First-principles data

According to hybrid DFT (HSE06), tetragonal KCl₂ [#139] has a calculated smallest direct gap of 4.411 eV. At the DFT-PBEsol level, monoclinic Al₃Tl₂P₃S₃ [#6] (remark: without LO-TO splitting) shows a highest zone-center phonon frequency of 495 cm-1. According to PBEsol+U, orthorhombic Pb₂MnO₃ [#71] (remark: not the ground state) has a density of states within about 0.2 eV of the Fermi level of 0.154 states/eV per atom, a spin polarisation near the Fermi level of 2.01 % and a largest spin moment on one atom of 3.904 μB. At the DFT-PBEsol level, RbO [Cmce] shows a volume of 21.5 Å³/atom.